Computed values

Ag4CaAs2 (space group R-3m), on the lattice of Ag4CaSb2
functional: HSE06
theoretical bandgap: 0.00 eV

Sn2TiS5Se (space group Cm)
functional: HLE16
theoretical bandgap: 0.45 eV

monoclinic strontium aluminum tantalate (space group C2/m)
functional: HSE06
theoretical bandgap: 5.19 eV

tetragonal PbMg$_4$SeTe$_4$ (space group I4/mmm), under an applied pressure of 2 GPa
functional: LAK
theoretical bandgap: 0.92 eV

tetragonal MgAg$_2$SnTe$_4$ (magnesium silver tin telluride) (space group I$\bar{4}$), +1.2% [100] uniaxial strain
functional: PBE0
theoretical bandgap: 1.71 eV

Sr2IrAuC (space group P4/mmm)
functional: r2SCAN+SOC
theoretical bandgap: 0.00 eV

Sr2TlTaO6 (space group Fm-3m)
functional: HSE06
theoretical bandgap: 4.49 eV

Zn2Cd2SSe2Te (space group Amm2)
functional: LC-ωPBE
theoretical bandgap: 6.15 eV

In2BAs2Sb (space group Imm2)
functional: evGW@r2SCAN
theoretical bandgap: 0.72 eV

3R-tungsten(IV) sulfide, under biaxial strain of +4.5% in the (0001) plane
functional: GFN1-xTB (tight binding)
remark: doubtful: it relaxed to a cell whose proportions differ from the given one's by over 8%
theoretical bandgap: 0.85 eV
lab value: unstrained WS2 (3R, R3m): optical gap = 2.07 eV

cubic Ba$_2$TiMnO$_6$ (barium titanium manganese oxide) (space group Fm$\bar{3}$m)
functional: HSE06
remark: not the ground state
theoretical bandgap: 2.35 eV

cubic Yb$_4$AgPt$_3$Sb$_4$ (ytterbium silver platinum antimonide) (space group P$\bar{4}$3m)
functional: optB86b-vdW
remark: 4f levels left out
theoretical bandgap: 0.00 eV

Ge3PO4F3 (space group P1)
functional: DSH
theoretical bandgap: 7.07 eV

rhombohedral In$_2$Ga$_2$AlSb$_5$ (indium gallium aluminum antimonide) (space group R3m)
functional: PBEsol
theoretical bandgap: 0.00 eV

orthorhombic MgCd$_3$Te$_4$ (magnesium cadmium telluride) (space group Pmm2)
functional: HSE06
theoretical bandgap: 1.89 eV

tetragonal Li$_6$SbAs (space group P4/mmm), (1+1) SL
functional: r2SCAN
theoretical bandgap: 1.30 eV

trigonal Mg$_3$Cu$_2$ZnSi$_2$ (magnesium copper zinc silicide) (space group P3m1)
functional: HISS+SOC
theoretical bandgap: 0.00 eV

TeSe2 (space group C2), -1.5% biaxial strain in the (010) plane
functional: B3LYP
theoretical bandgap: 1.70 eV

monoclinic NaLuAs$_2$O$_7$ (space group C2), lattice fixed to that of NaScAs$_2$O$_7$
functional: DD-RSH-CAM
theoretical bandgap: 8.33 eV

AgCuZnSiSe4 (space group I-4), -1% biaxial strain in the (100) plane
functional: HSE06
theoretical bandgap: 1.42 eV

BaRh3B2 (space group P6/mmm), +2% biaxial strain in the (0001) plane
functional: HSE06
theoretical bandgap: 0.00 eV

tetragonal In$_2$CO (space group I$\bar{4}$2d)
functional: HSE06
theoretical bandgap: 0.73 eV

orthorhombic MgHg$_2$ZnTe$_2$S$_2$ (space group Fmm2)
functional: BEEF-vdW
remark: doubtful: the gap is so narrow that the bands may be crossed or inverted
theoretical bandgap: 0.08 eV

hexagonal TiWInC (titanium tungsten indium carbide) (space group P6$_3$mc)
functional: r2SCAN
theoretical bandgap: 0.00 eV

cubic Gd$_3$ScO (gadolinium scandium oxide) (space group Pm$\bar{3}$m)
functional: rMS-RPBEl
remark: not the ground state
theoretical bandgap: 0.00 eV

cubic Mg$_3$CdS$_4$ (magnesium cadmium sulfide) (space group P$\bar{4}$3m), -2.25% strain along [001], no Poisson relaxation
functional: HSEsol
theoretical bandgap: 3.78 eV

Cd4SSeTe2 (space group R3m), +1% (0001) biaxial strain
functional: DSH+SOC
theoretical bandgap: 0.95 eV

tetragonal SrSnC (strontium tin carbide) (space group P4/nmm)
functional: r2SCAN
theoretical bandgap: 0.00 eV

cubic Si$_4$C$_3$Ge (space group P$\bar{4}$3m), under an applied pressure of 4 GPa
functional: WC
theoretical bandgap: 0.00 eV

tetragonal Mg-Sc-Fe compound Mg$_3$Sc$_2$Fe (space group P4/mmm)
functional: HSE06
theoretical bandgap: 0.00 eV

cubic LaInF$_6$ (lanthanum indium fluoride) (space group Fm$\bar{3}$m), (001)-plane biaxial strain: +2%, cell clamped out of plane
functional: r2SCAN
theoretical bandgap: 6.68 eV

KRb2TlCl6 (space group No. 148)
functional: WC
theoretical bandgap: 2.36 eV